{"formula": "ordered W₀.₅Mo₀.₅TeS₀.₅Se₀.₅", "sg": "P1", "case": "Ta at the Mo position (site 2 of 2), 1/4 substitution", "xc": "r²SCAN+D3(BJ)", "ΔE_sub [eV]": -0.25}
{"formula": "ZrSSe", "sg": "P1", "case": "Ga at the Zr position (next to 3 S and 3 Se), 1/12 substitution", "xc": "r²SCAN+rVV10", "remark": "doubtful: it includes the strain energy of another functional's geometry", "ΔE_sub [eV]": 4.67}
{"formula": "ordered Zr₀.₅Ti₀.₅N", "sg": "P4/mmm", "case": "B at the N position (next to 2 Ti and 4 Zr), 1/16 substitution", "xc": "GGA-PBE", "ΔE_sub [eV]": 2.48}
{"formula": "ordered ZnSn₀.₅Ge₀.₅N₂", "sg": "Pc", "case": "Ga at the Ge position, 1/4 substitution", "xc": "DFT-LDA", "remark": "doubtful: it includes the strain energy of another functional's geometry", "ΔE_sub [eV]": 1.08}